At the MACE-MPA-0 (machine-learned potential) level, orthorhombic HfCrSi in Pnma (remark: doubtful: it relaxed to a cell whose proportions differ from the given one's by over 8%) shows a volume of 15.3 Å³ per atom. According to PBEsol, hexagonal HfCuZn in P-62m has a lowest optical phonon at the zone centre (negative if imaginary) of 95.47 cm⁻¹. At the r2SCAN level, an O_F center in rhombohedral PtAgF6 in R-3 (1/24 substitution) shows a density of states within about 0.4 eV of the Fermi level of 0.626 states/eV per atom. At the HSE06 level, Pb substituting for In in LaZnIn in P63mc (1 in 8) shows a density of states within about 0.4 eV of the Fermi level of 0.324 states/eV per atom.